Calculated properties

With optB86b-vdW, we obtain for Ag3W5 [Cmm2] a N(E) within ~0.2 eV of E_F of 0.604 states/eV per atom.